DFT results

a-InGaZnO₄ (cooling rate 270 K/ps), Ga atom (bonded to 5 O at 1.89 to 2.09 Å), pristine, quenched model 4 | LAK on r²SCAN geometries (remark: such values missed their lab check; a learned potential made the glass) | quadrupole coupling C_Q of ⁷¹Ga: 16.0 MHz